crystal; symmetry; functional; maximum long-time d-shell magnetic moment in the paramagnetic phase [μB]; highest instantaneous on-site magnetic moment of the d electrons [μB]; quasiparticle mass enhancement
CoAl2; Fm-3m; PBEsol+DMFT; 0.124; 1.304; 1.256